{"formula": "ScIn6GaN8", "sg": "Pm, monoclinic", "case": "neutral antisite gallium on the indium sublattice (site 5 of 6), 32-atom cell, from the pure elements", "xc": "LDA", "remark": "doubtful: it includes the strain energy of another functional's geometry", "defect formation energy [eV]": -0.8}
{"formula": "TiTaV2O6", "sg": "R3, rhombohedral", "case": "neutral antisite titanium on the vanadium sublattice (site 2 of 2), 40-atom cell, from the pure elements", "xc": "LDA", "remark": "doubtful: it includes the strain energy of another functional's geometry", "defect formation energy [eV]": -2.1}
{"formula": "PdAgO2", "sg": "C2/m, monoclinic", "case": "neutral palladium vacancy defect (4-fold site), 24-atom cell, from the pure elements", "xc": "SCAN", "remark": "doubtful: it includes the strain energy of another functional's geometry", "defect formation energy [eV]": 2.5}
{"formula": "SrGaBi", "sg": "Pnma", "case": "neutral Ga-on-Bi antisite, 24-atom cell, from the pure elements", "xc": "HSE06", "remark": "doubtful: it includes the strain energy of another functional's geometry", "defect formation energy [eV]": 1.3}
{"formula": "Rb2PdF2Cl2", "sg": "Cmmm", "case": "neutral Cl interstitial, 28-atom cell, from the pure elements", "xc": "vdW-DF2", "remark": "doubtful: it includes the strain energy of another functional's geometry", "defect formation energy [eV]": 0.4}
{"formula": "TiMoNi2Al4", "sg": "Pmm2, orthorhombic", "case": "neutral molybdenum vacancy defect, 32-atom cell, from the pure elements", "xc": "HSE06", "remark": "doubtful: it includes the strain energy of another functional's geometry", "defect formation energy [eV]": 1.1}
{"formula": "CaZnGe", "sg": "P31m", "case": "neutral Ca-on-Ge antisite (3-fold site), 27-atom cell, from the pure elements", "xc": "PET-OMAD-S (machine-learned potential)", "defect formation energy [eV]": 3.8}
{"formula": "B2 TiZn", "case": "neutral zinc vacancy defect, 32-atom cell, Zn-rich", "xc": "TPSS", "remark": "doubtful: it includes the strain energy of another functional's geometry", "defect formation energy [eV]": 2.1}
{"formula": "SrMnNiGe2", "sg": "I-4m2, tetragonal", "case": "neutral nickel vacancy defect, 25-atom cell, from the pure elements", "xc": "r2SCAN", "defect formation energy [eV]": 1.3}
{"formula": "La2GeMoO8", "sg": "I-4, tetragonal", "case": "neutral lanthanum vacancy defect (site 2 of 2), 24-atom cell, from the pure elements", "xc": "LDA", "remark": "doubtful: it includes the strain energy of another functional's geometry", "defect formation energy [eV]": 14.4}
{"formula": "La2Ni4P3", "sg": "I-4m2", "case": "neutral P vacancy (6-fold site), 36-atom cell, from the pure elements", "xc": "MACE-MPA-0 (machine-learned potential)", "defect formation energy [eV]": 2.7}
{"formula": "Zr2Br5Cl", "sg": "Amm2, orthorhombic", "case": "neutral native zirconium interstitial, 32-atom cell, from the pure elements", "xc": "PET-MAD-S 1.6+D3(BJ) (machine-learned potential)", "defect formation energy [eV]": 1.4}
{"formula": "Pd2As", "sg": "Cc, monoclinic", "case": "neutral palladium vacancy defect (next to 4 As and 8 Pd), 36-atom cell, As-rich", "xc": "PBEsol", "defect formation energy [eV]": 0.5}
{"formula": "Hf6NbC4N3", "sg": "Cm, monoclinic", "case": "neutral hafnium vacancy defect (site 4 of 6), 42-atom cell, from the pure elements", "xc": "PET-MAD-S 1.6 (machine-learned potential)", "defect formation energy [eV]": 8.2}
{"formula": "Ti2Pt2Pd", "sg": "P4/mbm, tetragonal", "case": "neutral titanium vacancy defect, 30-atom cell, from the pure elements", "xc": "PBEsol", "defect formation energy [eV]": 2.9}
{"formula": "Mg2CdZn2Se5", "sg": "P1, triclinic", "case": "neutral selenium vacancy defect (next to 4 Mg), 30-atom cell, from the pure elements", "xc": "rVV10", "remark": "doubtful: it includes the strain energy of another functional's geometry", "defect formation energy [eV]": 3.6}
{"formula": "LiZrRhSn", "sg": "F-43m, cubic", "case": "neutral tin vacancy defect, 32-atom cell, from the pure elements", "xc": "PBEsol", "defect formation energy [eV]": 5.0}
{"formula": "Mg8Bi", "sg": "I4/mmm, tetragonal", "case": "neutral bismuth vacancy defect, 72-atom cell, Mg-rich", "xc": "PET-OMat-S (machine-learned potential)", "defect formation energy [eV]": 1.0}
{"formula": "ZrZn3", "sg": "P63/mmc, hexagonal", "case": "neutral zinc vacancy defect, 24-atom cell, Zn-rich", "xc": "PET-MAD-S 1.6 (machine-learned potential)", "defect formation energy [eV]": 1.5}
{"formula": "Zr2Sn3S3Se7", "sg": "P1", "case": "neutral Sn vacancy (site 1 of 3), 30-atom cell, from the pure elements", "xc": "rVV10", "remark": "doubtful: it relaxed to a cell whose proportions differ from the given one's by over 8%", "defect formation energy [eV]": 3.5}
{"formula": "KIBr2", "sg": "R-3m, rhombohedral", "case": "neutral antisite iodine on the bromine sublattice, 28-atom cell, from the pure elements", "xc": "PBEsol", "defect formation energy [eV]": 0.3}
{"formula": "AgGa2Se4", "sg": "P-42m, tetragonal", "case": "neutral selenium vacancy defect, 28-atom cell, from the pure elements", "xc": "PBEsol", "defect formation energy [eV]": 1.3}
{"formula": "HfTi3VN5", "sg": "Cm, monoclinic", "case": "neutral hydrogen at an interstitial site, 30-atom cell, from the pure elements", "xc": "PET-OMat-S (machine-learned potential)", "defect formation energy [eV]": 2.0}
{"formula": "NaAlPb2O6", "sg": "R3, rhombohedral", "case": "neutral lead vacancy defect (site 1 of 2), 40-atom cell, from the pure elements", "xc": "PET-OMat-S+D3(BJ) (machine-learned potential)", "defect formation energy [eV]": 7.9}
{"formula": "Hf3SnO8", "sg": "C2/m", "case": "neutral O vacancy (site 2 of 3), 36-atom cell, from the pure elements", "xc": "SevenNet-0 (machine-learned potential)", "defect formation energy [eV]": 4.7}
{"formula": "AuCu3", "sg": "P63/mmc", "case": "neutral Cu-on-Au antisite, 24-atom cell, Au-rich", "xc": "r2SCAN", "defect formation energy [eV]": 0.4}
{"formula": "TiMo3Ge7Si", "sg": "Pm, monoclinic", "case": "neutral antisite titanium on the molybdenum sublattice (site 3 of 3), 24-atom cell, from the pure elements", "xc": "PBEsol", "defect formation energy [eV]": -0.2}
{"formula": "Ru2NiCuAl2", "sg": "P4mm, tetragonal", "case": "neutral antisite nickel on the copper sublattice, 24-atom cell, from the pure elements", "xc": "PET-OMat-S (machine-learned potential)", "defect formation energy [eV]": -0.1}
{"formula": "AgSn2TeSe3", "sg": "R-3m", "case": "neutral Sn-on-Se antisite, 28-atom cell, from the pure elements", "xc": "optPBE-vdW", "remark": "doubtful: it includes the strain energy of another functional's geometry", "defect formation energy [eV]": 1.0}
{"formula": "YAgZrS4", "sg": "Imma, orthorhombic", "case": "neutral sulfur vacancy defect (next to 1 Ag, 1 Y and 2 Zr), 28-atom cell, from the pure elements", "xc": "r2SCAN", "defect formation energy [eV]": 3.6}
{"formula": "Mg2LaSi2", "sg": "P4/mmm, tetragonal", "case": "neutral silicon vacancy defect, 40-atom cell, from the pure elements", "xc": "PBEsol", "defect formation energy [eV]": 1.4}
{"formula": "PtGaSi", "sg": "P4/nmm, tetragonal", "case": "neutral antisite gallium on the silicon sublattice, 24-atom cell, from the pure elements", "xc": "r2SCAN", "defect formation energy [eV]": -0.2}